Computed values

According to HSEsol, Mg2ZnO3 [I4/mmm, #139] (-0.8% uniaxial strain parallel to [001]) has a calculated smallest direct gap of 5.130 eV.

According to DFT (PBEsol), CdHg4STe4 [Imm2, #44] has a lowest optical phonon at the zone centre (negative if imaginary) of 14.78 cm⁻¹, a mean lattice thermal conductivity at 300 K of 0.827 W/(m K) and a mean lattice thermal conductivity at 300 K with a single isotope of each element of 0.830 W/(m K).

At the DFT (PBEsol) level, La3Pb2Ga [P-3m1, #164] shows a volume of 29 Å³/atom.

According to r2SCAN meta-GGA, RbNaMg2As2 [P4mm] has a volume of 27 Å³/atom.

According to HISS+SOC, Ga2AlN2P [Cm, #8] has a volume of 13 Å³/atom.

At the r2SCAN meta-GGA level, NbMo2 [Fd-3m, #227] shows a calculated band gap of 0.0 eV.

At the N12 level, Cs4OCl2 [I4/mmm] shows a lowest optical phonon at the zone centre (negative if imaginary) of -61.56 cm⁻¹.

At the DFT (PBEsol) level, Ba2CuZnGa2 [P-6m2, #187] shows a formation energy of -0.2 eV/atom.

According to r2SCAN meta-GGA, Nb2AlC [R-3m, #166] has a calculated band gap of 0.0 eV. In experiments on Nb2AlC (MAX phase, P63/mmc), the band gap is 0 eV (a metal, no gap).

According to GW (G0W0 from HSE06), YHBrI [P63mc, #186] has a calculated band gap of 5.2 eV.

According to PET-OMat-S (machine-learned potential), ZrTi5N6 [P4/mmm, #123] has a formation energy of -1.8 eV/atom.

According to mTASK, Al2NP [Pmc21, #26] has a hole mass (harmonic mean over directions) of 0.440 m_e.